DFT results

DD-r2SCAN run on monoclinic HfO₂ in P2₁/c, pair made of a Hf vacancy defect and W on the Hf site, net magnetization 0 μB (q = 0), 1 μB (q = -1) (remark: one charge is never the lowest (negative U); one vibration describes it poorly; such values missed their lab check) finished: effective phonon frequency ħΩ for charge state 0 in the 0/-1 configuration coordinate diagram = 60 meV, Huang–Rhys factor in charge state -1, starting from the geometry of charge state 0 = 95, effective phonon frequency ħΩ for charge state -1 in the 0/-1 configuration coordinate diagram = 33 meV
r2SCAN+rVV10 run on amorphous Si-O-C network in which 9% of the atoms are C and none are H (model stoichiometry Si₄₂C₁₀O₆₄), reaction Si-O + HBr → Si-Br + H-O of one molecule with one Si-O bond, at the transition state for one 1.65 Å bond selected for low TS energy, attacked Si coordinated to 3 O and 1 C, leaving O to 2 Si at 92° to that bond (remark: the glass is a bond-switching model; the highest of 2 saddles) finished: imaginary frequency (rest of the glass fixed) = 144 cm-1, Si···O separation of the attacked centre and the leaving atom = 1.73 Å, Si(attacked)–Br(molecule) distance = 2.93 Å, distance between the Br of the molecule and the transferred H = 1.84 Å, O(leaving)–H(transferred) distance = 1.11 Å
r²SCAN run on pristine (110) facet of In₀.₅Ga₀.₅As, recoil ejection of As from the surface, θ = 0° kick along the outward normal to As, anchored by 2 As-Ga and 1 As-In bonds, 0.18 Å below the highest atom, 1.46 nm² cell, 0 K finished: mean length of its As-Ga bonds to the surface before the kick = 2.46 Å, pre-recoil As–In bond distance between the kicked species and the surface = 2.61 Å, net atomic charge from Bader analysis of the As atom about to be kicked = -0.63 e, average net atomic charge (Bader) per Ga atom bonded to it before the recoil is applied = 0.67 e, average net atomic charge (Bader) per In atom bonded to it before the recoil is applied = 0.72 e
RPBE//rev-vdW-DF2 run on RuCl₂(CO)₃* + AlCl₂* → RuCl(CO)₃* + AlCl₃* step on the (110) surface of RuAl with mixed Al/Ru termination (remark: this method puts whole depositions too far uphill) finished: reaction energy with each species adsorbed separately = -0.52 eV
r2SCAN+rVV10//rev-vdW-DF2 run on Mo(C₆H₆)(CO)₃(ads) on NH-precovered Mo(110) with a NH areal density of 9.1 × 10^14 cm⁻², surface cell area 1.75 nm² (remark: the same calculation in rev-vdW-DF2 missed its lab check on clean surfaces; the layer rearranges into a lower form than its reference; it may split as it lands) finished: E_ads − E_ads(clean surface), positive if weaker = 1.55 eV
ωB97X-D3(BJ) run on the reactant complex of the gas-phase protolysis Ni(tmeda)Cl2 + CH3CH(CH3)OH → Ni(CH3CH(CH3)O)(tmeda)Cl + HCl, triplet; tmeda: tetramethylethylenediamine finished: Ni–Cl distance (bond broken in the reaction) = 2.30 Å, Ni-Cl Mayer bond order (bond broken by the reaction) = 0.71, H–O distance (bond broken in the reaction) = 0.97 Å, H-O Mayer bond order (bond broken by the reaction) = 0.91, r(Ni–O) for the bond made in the reaction = 2.21 Å, Mayer bond index of the Ni-O bond that the reaction creates = 0.27
LC-ωPBE-D3(BJ)/SMD//B3LYP-D4 run on H₂SO₄-assisted Si(NHSiH₃)₂F-NHSiH₃ + H2O reaction (aqueous Si–N cleavage, silicon nitride cluster model), microsolvated by 3 additional H2O, c(preassociated etchant) = 1 mol/L, associative path (remark: this method missed its lab check; the change with temperature is unreliable; another of the molecules may react from a side branch more easily; ωB97M-V's Si-N barriers are far below those from measured etch rates) finished: log10 of the pseudo-first-order Eyring rate constant per bond in s⁻¹ at 80 °C and 1 mol/L preassociated etchant = 6.9, log10 of the pseudo-first-order Eyring rate constant per bond in s⁻¹ at 160 °C and 1 mol/L preassociated etchant = 6.1
HSE06 run on C on Si's site near the interface of nitrided SiO2 on the polar faces of 4H-SiC, in amorphous SiO₂, 1.9 Å from interface 2 (nitrided SiO₂ on C-face 4H-SiC(000-1)), site bonded to 4 O (remark: one site in one model; includes a wider rearrangement of the stack; its rebonding leaves an atom further out short of a bond; involves a charge that breaks a bond of the interface's own; not converged with the cell's size; this method missed its lab check) finished: U_eff (q = 0) = 1.40 eV, U_eff (q = -1) = 0.27 eV